ωB97M-V with measured sublimation enthalpies and rev-vdW-DF2's formation energy of the solid run on the reaction 3 Rh(CH2CHCH2)(CO)2(g) + 8 SiH3Cl(g) → Rh3Si4(s) + 3 CH3CHCH2(g) + 4 SiCl2(g) + 6 CO(g) + 21/2 H2(g) (remark: this method missed its lab check) finished: 298 K reaction enthalpy = -1.36 eV
r2SCAN+rVV10 with HSE06 band edges run on h-boron nitride in #194, point defect Moᵢ (remark: a lower state may be missing; less sure for a partly filled d or f shell; a charge may not be stable; the host's gap may be too narrow) finished: (0/2-) thermodynamic transition level above the valence band edge = 5.38 eV, (0/2-) thermodynamic transition level below the conduction band edge = 0.13 eV
PBEsol (partly with r2SCAN force constants) + T-matrix and Boltzmann transport run on corundum (alumina), point defect Re_Al, charge state +1, 3 unpaired electrons, free-carrier scattering neglected, defect concentration 1 × 10²⁰ cm⁻³, directionally averaged (remark: the same calculation in r2SCAN missed its lab check on dopants that give free carriers; the defect's scattering is probably a little low; leaves out scattering by the defect's spin or reorientation; may not be converged in the phonon mesh) finished: lattice thermal conductivity reduction at 300 K = 34 %, defect contribution to the thermal resistivity at 300 K = 14 m K/kW
DD-r2SCAN run on diamond cubic silicon in #227, point defect Nbᵢ, N↑ − N↓ equivalent to 1 μB at q = 0 and 0 μB at q = -1 (remark: such values missed their lab check) finished: classical (Franck-Condon) emission energy for radiative electron capture at charge 0 = 0.16 eV, E_abs for electron photoemission to the conduction band from q = -1 (vertical) = 0.31 eV, E_em for hole capture at q = -1 (vertical, if radiative) = 0.84 eV, optical ionization energy (vertical) for hole detrapping from charge 0 = 0.98 eV